CSi7 (space group P-4m2, No. 115), phosphorus substitutional on carbon, 1-in-4 replacement by DFT-PBE (remark: doubtful) → ΔE_sub -2.12 eV
In5AlN6 (space group P3m1, No. 156), selenium substitutional on nitrogen (site 1 of 6), 1-in-18 replacement by DFT-PBEsol → ΔE_sub 0.65 eV
Sn2PtSSe5 (space group P3m1, No. 156), iodine substitutional on sulfur, 1-in-4 replacement by MACE-MPA-0 (machine-learned potential) (remark: doubtful: it includes the strain energy of another functional's geometry) → ΔE_sub 0.03 eV
Ti4CN (space group Cmmm, No. 65), molybdenum substitutional on titanium (next to 2 C and 1 N), 1-in-16 replacement by DFT-PBE (remark: doubtful: it includes the strain energy of another functional's geometry) → ΔE_sub 0.63 eV
MgCd4Se3Te2 (space group Cm, No. 8), gallium substitutional on cadmium (site 4 of 4), 1-in-12 replacement by DFT-r2SCAN (remark: doubtful: it includes the strain energy of another functional's geometry) → ΔE_sub 1.13 eV
stishovite (silica) (space group P4_2/mnm, No. 136), boron substitutional on silicon, 1-in-8 replacement by r2SCAN+D3(BJ)-ATM → ΔE_sub 5.54 eV
YScInN3 (space group P3m1, No. 156), zirconium substitutional on scandium, 1-in-4 replacement by PET-OMat-S (machine-learned potential) → ΔE_sub 0.23 eV
AlPO4 (aluminum phosphate) (space group I-4, No. 82), silicon substitutional on aluminum, 1-in-5 replacement by r2SCAN+rVV10 → ΔE_sub 4.97 eV
InGa3S4 (space group P3m1, No. 156), lead substitutional on indium, 1-in-4 replacement by PBE+D3(BJ) → ΔE_sub 1.67 eV
PdCd3 (space group Pm-3m, No. 221), platinum substitutional on palladium, 1-in-8 replacement by DFT-PBE (remark: doubtful: it includes the strain energy of another functional's geometry) → ΔE_sub 0.16 eV
CoRhAl6 (space group P-6m2, No. 187), silicon substitutional on aluminum (next to 3 Rh), 1-in-24 replacement by PET-OMat-S (machine-learned potential) → ΔE_sub 0.61 eV
HfSnS4 (space group P3m1), Cl substituting for S (site 2 of 4), 1 in 16 by MACE-MPA-0+D3(BJ) (machine-learned potential) → ΔE_sub -0.34 eV
PtCuAl4 (space group P4/mmm), Ag substituting for Cu, 1 in 4 by DFT-PBEsol → ΔE_sub 0.38 eV
TaNbC (space group P2/m, No. 10), hafnium substitutional on tantalum (site 1 of 2), 1-in-8 replacement by DFT-PBE → ΔE_sub 0.04 eV
WMo3S2Se6 (space group Cm, No. 8), chromium substitutional on molybdenum (site 1 of 3), 1-in-6 replacement by r2SCAN+rVV10 (remark: doubtful: it includes the strain energy of another functional's geometry) → ΔE_sub 1.14 eV
Ga3AlSb4 (space group Pm), Ge substituting for Al (site 1 of 2), 1 in 4 by DFT-PBE → ΔE_sub 0.90 eV